{"formula": "amorphous SiO₂ slab bearing 4.1 OH per square nanometer of surface", "case": "band of the Hf-N stretch of N bonded to two C and Hf (mixed with the skeletal bend at N bonded to two C and Hf; N-C stretch of CH2 bonded to C and N; the lower in wavenumber of 2 such; 2 modes per cell) at the reacting site before the step O-H* + O-Hf(NEtMe)3* → (O)2Hf(NEtMe)2* + HNEtMe (earlier: Hf(NEtMe)4 binds at O-H and loses NEtMe as HNEtMe), cell area 1.5 nm²", "xc": "PBEsol", "remark": "not checked against measurements; one small patch, and a learned potential made the glass", "per-cell infrared absorption intensity for light polarized normal to the surface [km/mol]": 2.9}